Computed values

- N2O on the clean bixbyite In2O3(111) surface, molecular adsorption, coverage 0.56 nm⁻²: r²SCAN+rVV10 Q_Bader(adsorbate), net -0.01 e, adsorption-induced change in vacuum level, ΔE_vac -0.12 eV
- gas-phase ion-pair formation e⁻ + Rh(acac)2 → Rh(acac)⁺ + acac⁻ + e⁻, acac: acetylacetonato: ωB97M-V//ωB97X-D3(BJ) (remark: not checked against measurements) thermochemical threshold at 0 K 8.21 eV
- substrate-free HfO2 film with a thickness of 2 cation layers, cut parallel to the (001) plane of the polar Pca21 crystal, polar c axis, 1×2 supercell, 1 O²⁻ added to the positive surface and as many removed from the negative surface per 52 Å² cell, surfaces labeled by the as-cut polarization: r²SCAN+rVV10 (remark: not checked against measurements; the film left that phase as it relaxed, and what it became depends on the search) interlayer separation Δz between cation planes 1 and 2 (plane 1 at the positive polar surface) 2.318 Å
- a-SiO2 slab with 4.1 surface OH per nm², reaction O-H* + Ru(EtCp)(dmpd) → O-Ru(EtCp)* + Hdmpd (Ru(EtCp)(dmpd) = (2,4-dimethylpentadienyl)(ethylcyclopentadienyl)ruthenium) at a full inhibitor layer of butylphosphonic acid (bound by BuPO3H2 + OH* → PC4H10O3* + H2O; 3.4 per nm²), less one molecule per cell,, at a gas pressure of 10 Pa, in a 1.45 nm² simulation cell: transition-state theory on HSE06-D3(BJ)//r²SCAN+rVV10 (remark: not checked against measurements; an unconfirmed saddle; one patch of a glass that a learned potential made; the slab has a lower form; with estimated vibrations) log10[k(250 °C)/s⁻¹] for the adsorbed precursor state reacting -4.8
- amorphous MoO3 slab with a surface OH density of 4.1 per nm², modeling the native oxide on molybdenum, reaction [C6H6N]* + MoO2Cl2 → Cl* + [C6H6N]MoO2Cl at a full inhibitor layer of aniline (bound by aniline + OH* → C6H6N* + H2O; 2.7 per nm²), lateral cell area: 1.46 nm²: optB88-vdW//r²SCAN+rVV10 (remark: not checked against measurements; one patch of a glass that a learned potential made) final-state energy with products adsorbed, relative to reactants at infinite separation -0.68 eV, overall reaction energy, separated reactants to separated products 0.49 eV
- gaseous InMe(OH)2, name: dihydroxo(methyl)indium: ωB97X-D3(BJ) In partial atomic charge (Hirshfeld) 0.74 e, Hirshfeld (stockholder) charge of the coordinated methyl group -0.11 e, Hirshfeld partial charge of each hydroxide ligand -0.31 e
- hexafluoroacetylacetone (enol) adsorbed on Si(100)-(2×1), with one Cl on each dimer atom, molecular adsorption, coverage 0.85 nm⁻²: r²SCAN+rVV10 distortion energy of the surface on adsorption 0.00 eV, molecular deformation energy on adsorption 0.00 eV, interaction energy of adsorbate and substrate frozen in their adsorbed geometries -0.41 eV, nonlocal dispersion contribution to the adsorption energy -0.31 eV
- gaseous RhMe3, name: trimethylrhodium: r²SCAN-D4//ωB97X-D3(BJ) (remark: not checked against measurements) IE_v 7.84 eV, IP_ad 7.63 eV, EA (adiabatic) 0.33 eV, E(neutral) − E(anion) at the anion's equilibrium geometry 1.61 eV